orthorhombic WMo₂Ge₆ [No. 21], neutral antisite molybdenum on the germanium sublattice (next to 5 Ge, 2 Mo and 3 W), supercell of 36 atoms | DFT (LDA) | total spin magnetic moment of the cell 0.002 Bohr magnetons | highest spin magnetic moment among all atomic sites 0.000 Bohr magnetons